At the DFT-r2SCAN level, LaPd3S4 (Pm-3n) shows a bulk modulus B of 108 GPa.